Task: estimate the r²SCAN+rVV10 result for Sr2BiGaSe5 [Cmc21] (at 300 K).
Answer: phonon thermal conductivity 1.3 W/(m·K), lattice thermal conductivity κ_pure of isotopically pure material 1.3 W/(m·K), lattice thermal conductivity κ_L for 100 nm grains 1.1 W/(m·K), phonon thermal diffusivity 0.90 mm²/s, C_V 1.47 MJ/(m³ K) and heat-capacity-weighted mean anharmonic linewidth relative to frequency (%) 2.1